Formula & Symmetry & Theory & Result \\
\hline
Ca3Ge9B36C & R3m & r²SCAN & ion-clamped dielectric constant 8.89; lowest zone-centre optical mode frequency 118 cm-1; highest zone-centre phonon wavenumber with the longitudinal-optical (LO) correction 1039 cm-1; mean polar phonon frequency 215 cm-1 \\
Cs₅Te₃ & I4/m & HSEsol & ion-clamped dielectric constant 4.16; lowest zone-centre optical mode frequency 28 cm-1; highest zone-centre phonon wavenumber with the longitudinal-optical (LO) correction 180 cm-1 \\